RaAuTeF [P4/nmm]
functional: DFT (PBEsol)
softest optical mode frequency at q = 0 (negative if unstable): -47.70 1/cm

LiAuS [No. 63]
functional: DFT (r2SCAN)
remark: doubtful: it relaxed to a cell whose proportions differ from the given one's by over 8%
softest optical mode frequency at q = 0 (negative if unstable): 50.78 1/cm

ScCo3B2 [P6/mmm]
functional: DFT (r2SCAN)
softest optical mode frequency at q = 0 (negative if unstable): 163.9 1/cm

IrAsTe [No. 31], +2% biaxial strain in the (100) plane, other dimensions held
functional: DFT (r2SCAN)
softest optical mode frequency at q = 0 (negative if unstable): 96.84 1/cm

YCu4Si2 [No. 139]
functional: DFT (PBEsol)
softest optical mode frequency at q = 0 (negative if unstable): 42.03 1/cm

Mn2FeAl [No. 123], on the lattice of Mn2FeGa
functional: HISS
remark: doubtful: it relaxed to a cell whose proportions differ from the given one's by over 8%
softest optical mode frequency at q = 0 (negative if unstable): 180.7 1/cm

Sn6SiC [No. 156], +1.5% biaxial strain in the (0001) plane, other dimensions held
functional: DFT (PBEsol)
softest optical mode frequency at q = 0 (negative if unstable): 25.45 1/cm

BaPtGa3 [No. 107]
functional: DFT (PBEsol)
softest optical mode frequency at q = 0 (negative if unstable): 72.65 1/cm
phonon-limited basal-plane resistivity at room temperature: 21.88 micro-ohm cm
c-axis resistivity due to electron-phonon scattering at room temperature: 39.80 micro-ohm cm
e-ph coupling constant: 0.609
electronic mean free path at room temperature: 5.899 nm

K2BaTa2O7 [No. 139]
functional: MACE-MPA-0 (machine-learned potential)
softest optical mode frequency at q = 0 (negative if unstable): 62.06 1/cm

MoPtGe [No. 11]
functional: DFT (r2SCAN)
softest optical mode frequency at q = 0 (negative if unstable): 59.76 1/cm

BaSrPb4Te6 [No. 12], -3.6% uniaxial strain along [010]
functional: DFT (PBEsol)
softest optical mode frequency at q = 0 (negative if unstable): 31.47 1/cm

Ru5NiAl6 [P4/mmm]
functional: PET-OMat-S (machine-learned potential)
softest optical mode frequency at q = 0 (negative if unstable): 68.55 1/cm

Si2S3O [No. 5], +1% biaxial strain in the (010) plane
functional: DFT (PBEsol)
softest optical mode frequency at q = 0 (negative if unstable): 99.23 1/cm

GeSi7 [R3m]
functional: DFT (PBEsol)
softest optical mode frequency at q = 0 (negative if unstable): 75.01 1/cm
κl,avg (300 K): 57.86 W/(m·K)
in-plane (⊥ c) lattice thermal conductivity at room temperature: 67.39 W/(m·K)
c-axis κ_lat at room temperature: 38.81 W/(m·K)
lattice thermal conductivity (κxx + κyy + κzz)/3 at room temperature with one isotope per element: 63.65 W/(m·K)

InGa3P4 [Pm], at 1.5 GPa
functional: PET-OMat-S (machine-learned potential)
softest optical mode frequency at q = 0 (negative if unstable): 52.38 1/cm

Hg2Mg3S5 [No. 160]
functional: PET-OMat-S (machine-learned potential)
softest optical mode frequency at q = 0 (negative if unstable): 22.67 1/cm

ScTl2InCl6 [No. 146]
functional: DFT (PBEsol)
softest optical mode frequency at q = 0 (negative if unstable): 32.07 1/cm
ε∞ (isotropic average): 4.096
isotropically averaged refractive index n(λ → ∞): 2.024

stannite-type Cu2HgSnTe4, +2.25% shear strain between [110] and [001]
functional: MACE-MPA-0 (machine-learned potential)
softest optical mode frequency at q = 0 (negative if unstable): 38.62 1/cm

Zr3Pt6Fe2Co [C2/m]
functional: DFT (PBEsol)
softest optical mode frequency at q = 0 (negative if unstable): 81.63 1/cm

wurtzite zinc(II) sulfide, +6.75% shear strain between [1-100] and [0001]
functional: PET-OMat-S+D3(BJ) (machine-learned potential)
softest optical mode frequency at q = 0 (negative if unstable): 63.52 1/cm

Mg3IrAu2 [No. 123]
functional: DFT (PBEsol)
softest optical mode frequency at q = 0 (negative if unstable): 61.38 1/cm

Li4HF3 [No. 221]
functional: DFT-LDA
softest optical mode frequency at q = 0 (negative if unstable): 247.3 1/cm

CdSiF6 [No. 225]
functional: DFT (r2SCAN)
softest optical mode frequency at q = 0 (negative if unstable): -62.46 1/cm
ε∞ (isotropic average): 1.903
isotropically averaged refractive index n(λ → ∞): 1.379
signed birefringence (nε − nω): 0.000

TiNbP2 [No. 164]
functional: SOGGA
softest optical mode frequency at q = 0 (negative if unstable): 218.8 1/cm